Computed values

According to GGA-PBEsol, a Cr substitutional on In (CrIn) in indium monophosphide (neutral defect with 3 unpaired electrons) (remark: its small supercell probably lowers the symmetry; rough, as its electronic state depends on the k-points; sensitive to a small gap between the defect's levels) has a stretching force constant between Cr and P (the 4 nearest P) of 6.0 eV/Å².